We ran HSE06 (on a learned potential's structures, which DFT didn't relax again where its forces were small, with any size correction from that potential's own relaxations, and in HSE06's lattice) on orthorhombic perovskite ZrCaO3 and found that its hydrogen interstitial migration energy along the most favorable pathway (HSE06) is 0.461 eV.

When Hf2MoO6 (P-1) is calculated with a search for hops corrected in HSE06 (with a learned potential, which alone relaxed some or all structures), the hydrogen interstitial migration energy along the most favorable pathway (HSE06) is 0.947 eV.